At the r2SCAN level, rhombohedral SbInF6 (space group R-3) (-2.25% biaxial strain in the (0001) plane) shows an electron effective mass of 0.60 m_e.

At the AM05 level, tetragonal Pd2Ta3 (space group I4/mmm) (+3% biaxial strain in the (100) plane) shows a volume of 16.5 Å³/atom.

At the HSE06 level, triclinic Cd2ZnMg3S4Se2 (space group P1) (remark: doubtful: it includes the strain energy of another functional's geometry) shows a formation energy of -1.15 eV/atom.

At the r²SCAN+rVV10 level, Ti3V3MoCo (space group R-3) shows a volume of 14.2 Å³/atom.

According to PBEsol, monoclinic Nb2CaSe6 (space group C2/m) has a bulk modulus of 34 GPa.

At the AM05 level, tetragonal RuHf2 (space group I4/mmm) (on the lattice of Nb2Ru) shows a reflectance at 589 nm of 48.71 %, a refractive index at 589 nm of 4.066, an extinction coefficient at 589 nm of 2.459, a refractive index at 193 nm of 1.743 and an extinction coefficient at 193 nm of 2.389.

According to PBEsol, tetragonal CoFeV10 (space group I4/mmm) has a density of states within about 0.4 eV of the Fermi level of 1.101 states/eV per atom, a spin polarisation near the Fermi level of 2.76 % and a largest spin moment on one atom of 0.387 μB.

According to SevenNet-0 (machine-learned potential), rhombohedral YNaK2Cl6 (space group R-3) has a volume of 30.3 Å³/atom.